r2SCAN gives the (0 1 0) surface plane of orthorhombic Ca2NiCuSn4 (space group Amm2) (4.4 Å film) a mean nearest-neighbour (NN) spacing of 2.663 Å, a slab thickness between the outermost nuclei of 3.105 Å and a shortest interatomic distance of 2.474 Å.
HSE06 gives cubic BaIrGe (space group P2_13) (remark: doubtful: it includes the strain energy of another functional's geometry) a formation enthalpy of -0.6 eV per atom.
BLYP gives neutral hydrogen in an interstitial position in trigonal BaRuSbO6 (space group P312) (27-atom cell, from the pure elements) (remark: doubtful: it includes the strain energy of another functional's geometry) a ΔEf of -0.5 eV.
PBEsol predicts that Ca substituting for Sr in SrMg2Bi2 (space group P-1) (1 in 5) has a ΔE_sub of 0.4 eV.
r2SCAN+rVV10 predicts that zinc-site nickel in tetragonal La2Rh4ZnGa3 (space group P-4m2) (1 in 4) has a ΔE_sub of 1.0 eV.
HSE06 gives a neutral gallium interstitial in tetragonal Mg14GaSn (space group P4/mmm) (32-atom cell) a density of states within about 0.4 eV of the Fermi energy of 0.339 states/eV per atom.
r2SCAN+rVV10 predicts that the (0 0 1) surface plane of monoclinic Pb2PdCl6 (space group P2_1/c) (8.1 Å film) has a valence band maximum below the vacuum level of 6.8 eV.
PBEsol predicts that oxygen-site hydrogen (site 3 of 4) in monoclinic BaTeO4 (space group P2_1/c) (1 in 32) has a ΔE_sub of 3.4 eV.
N12 gives the (110) surface of CoV (space group Pm-3m) (6.1 Å film) a net magnetization of 0.3 μB/atom.
r2SCAN+rVV10 gives monoclinic KCr3S5 (space group C2/m) (remark: not the ground state) a largest on-site spin moment of 3.063 μ_B.
LC-ωPBE gives a neutral missing hafnium atom (site 1 of 2) in trigonal Hf4TiS10 (space group P-3m1) (45-atom cell) a computed widest band gap in the vicinity of the Fermi level of 5.741 eV and a computed HOMO-LUMO energy gap ΔEHL of 5.741 eV.
PET-OMat-S (machine-learned potential) gives tetragonal SrCo2GeP (space group I4mm) a cell volume per atom of 17 Å3/atom.